First-principles data

Compound  Symmetry  Case  Method  Remark  Result
MnS6Sc2Zr  R3  at a temperature of 300 K  DFT (r2SCAN)  -  cubic forces at classical thermal displacements percent of harmonic 19; four phonon percent of heat carrying phonons scattering 6; tunnelling percent of conductivity 11
Mo3W  Fm-3m  -  DFT (r2SCAN)  -  highest mode slope 1.2 cm-1/GPa; highest mode Gruneisen parameter 1.53; least Gruneisen parameter of modes from 50 cm-1 1.53; bulk modulus 286 GPa
BaMn2Sb2  I4/mmm  at a temperature of 300 K  r2SCAN+rVV10  -  cubic forces at classical thermal displacements percent of harmonic 22; four phonon percent of heat carrying phonons scattering 14; tunnelling percent of conductivity 2
GaN4TaZn2  Pmn2_1  -  DFT (r2SCAN)  -  vibrational free energy (50 K) 70 meV/atom; vibrational free energy (100 K) 68 meV/atom; vibrational free energy (200 K) 59 meV/atom; vibrational free energy (298 K) 42 meV/atom; vibrational free energy (600 K) -44 meV/atom; vibrational free energy (1000 K) -214 meV/atom
jeppeite (K2Ti6O13)  C2/m  -  DFT (r2SCAN)  without LO-TO splitting  highest zone-center phonon frequency 918 cm⁻¹
BiLaO3  R-3  at a temperature of 300 K  DFT (r2SCAN)  -  lattice thermal conductivity within one 100 nm grain (a) 1.9 W/(m K); lattice thermal conductivity within one 100 nm grain (b) 1.9 W/(m K); lattice thermal conductivity within one 100 nm grain (c) 1.7 W/(m K)
C14H8Ag2N8  P-1  holes  HSE06 + spin-orbit coupling  -  Seebeck coefficient at 300 K (doping 1e+18 per cm³) 716 μV/K; Seebeck coefficient at 300 K (doping 1e+19 per cm³) 518 μV/K; Seebeck coefficient at 300 K (doping 1e+20 per cm³) 320 μV/K; Seebeck coefficient at 300 K (doping 1e+21 per cm³) 128 μV/K
clinopyroxene CaCoO6Si2  -  at a temperature of 600 K  r2SCAN+U  -  median free path (heat carriers) 7.6 nm; median speed (heat carriers) 3.6 km/s; median lifetime (heat carriers) 2.1 ps